When gaseous TiCl3(hmds) (name: (bis(trimethylsilyl)amido)trichlorotitanium) is calculated with G0W0@ωB97X-D3(BJ)//ωB97X-D3(BJ) (remark: not checked against measurements), the IE of occupied level 19, numbered from the top with degenerate levels merged is 16.8 eV, the IE of occupied level 20, numbered from the top with degenerate levels merged is 22.3 eV, the IE of occupied level 21, numbered from the top with degenerate levels merged is 23.0 eV, the IE of occupied level 22, numbered from the top with degenerate levels merged is 23.2 eV, the IE of occupied level 23, numbered from the top with degenerate levels merged is 24.1 eV and the IE of occupied level 24, numbered from the top with degenerate levels merged is 24.4 eV.
We ran rev-vdW-DF2 on OH adsorbed on the Mo(110) surface with 2.3 preadsorbed EtCp ligands per nm² (in-plane cell area 1.75 nm²) (remark: this method missed its lab check on clean surfaces) and found that its formation energy ΔEf with respect to gaseous H2O and H2 is -1.18 eV.
We ran CCSD(T)//ωB97X-D3(BJ) on the gas-phase ion-pair formation e⁻ + Si(nBu)F3 → Si(nBu)F2⁺ + F⁻ + e⁻ (remark: not checked against measurements) and found that its 0 K thermochemical limit for the reaction is 10.75 eV.
We ran HSE06 ΔSCF on r²SCAN geometries on an O atom (of a hydroxyl; neighbours Zn at 2.11 Å (which has 4 O), In at 2.17 Å (5 O), In at 2.34 Å (6 O); H at 0.980 Å; 0.98 Å from the defect) at interstitial H (charge +1; as a hydroxyl; nearest metals Zn at 2.4 Å, In at 2.5 Å, Zn at 2.7 Å, In at 2.8 Å and Ga at 2.8 Å) in amorphous 3:1:2 indium-gallium-zinc oxide (remark: a learned potential made the glass; without the cell's charged background, about 0.2 eV higher per unit of positive charge) and found that its EB(O 1s) − ⟨EB(O 1s, defect-free film)⟩ is 2.05 eV.
We ran r²SCAN+rVV10 on the reaction Ga-O-H* + Zr(NMe2)4 → Ga-O-Zr(NMe2)3* + HNMe2 (next cycle's ligand exchange; following O-H* + GaMe3 → O-GaMe2* + CH4 and then O-GaMe2* + H2O → O-GaMe(OH)* + CH4 and then O-GaMe(OH)* + H2O → O-Ga(OH)2* + CH4; the grafted Ga is bonded to one O and one OH of the surface) on SiO2(101) (α-cristobalite, 4.9 single silanols/nm²) (in-plane supercell area of 1.63 nm²) (remark: other bonds change too; the starting surface has a lower form; charges from the smooth valence density) and found that its Bader partial charge q of the O reaction center in the transition state is -1.33 e, its Bader partial charge q of the H reaction center in the transition state is 0.61 e, its Bader partial charge q of the Zr reaction center in the transition state is 2.39 e and its Bader partial charge q of the N reaction center in the transition state is -1.29 e.
When the reaction Ru(tmm)* → Ru(CH2C(CH)CH2)* + H* on Al/Ru-terminated RuAl(110) (tmm: trimethylenemethane) is calculated with RPBE//rev-vdW-DF2, the forward barrier Ea,fwd, referenced to the adsorbed reactant is 0.32 eV.
We ran PBEsol ΔSCF on r²SCAN+rVV10 geometries on a surface Al atom (bonded to 7 Al, and to Cl and W of the adsorbate; 0.3 Å above the adsorbate-free surface's top heavy atom) beside the adsorbed product of the step WCl5 → WCl4* + Cl* on clean Al(111) surface (0.91 nm⁻² coverage) (remark: its lab check passed, but had no case like this; the product may have lower forms) and found that its EB(Al 2p3/2) (EF = 0, calibrated to one experimental line) is 73.20 eV and its Al 2p3/2 relative binding energy (substrate line set to zero) is 0.55 eV.
When Al on La's site next to F on O's site in hexagonal La2O3 (P-3m1) (charge 0, spin 1/2, on the O site with 6 La at a mean 2.73 Å, about C1 symmetry, nucleus: La with 7 O at 2.33 to 2.74 Å, 6.68 Å from the atom with the most spin) is calculated with r²SCAN on HSE06 geometries (remark: the cell is far too small for this state), the Voronoi atomic spin population ρ is 0.006 electrons.